DFT results

Calculations on tetragonal Al₉Ir₉Ba₂ (P4/nmm) with r2SCAN+rVV10 yield a crystal density of 10.65 g/cm³, a ΔE vs. competing phases of 21 meV atom⁻¹, an E_coh per atom of 6.22 eV atom⁻¹ and a DOS(EF) of 0.22 per eV per atom.